TASK gives YGaAl2N4 in Cm an electron band mass of 0.28 mₑ.